DFT results

| formula | space group | functional | C<sub>44</sub> [GPa] |
|---|---|---|---|
| SrGeBr<sub>6</sub> | R-3m | GGA-PBEsol | 5.76 |